* Zn3BN3 (R3m): DFT-r2SCAN magnetization M 0.00 Bohr magnetons per atom
* monoclinic ScZr3Fe2Ru2Sn4 (Pm, monoclinic): DFT-r2SCAN ρ 7.93 g cm⁻³, atomisation energy per atom 5.06 eV per atom, total DOS at the Fermi energy 0.517 per eV per atom
* orthorhombic Ca2Cu5N3 (Pmmm, orthorhombic): DFT-r2SCAN magnetization M 0.00 Bohr magnetons per atom
* hexagonal Li4Pt9H27 (P6/mmm, hexagonal): DFT-r2SCAN q_Bader(H) -0.14 e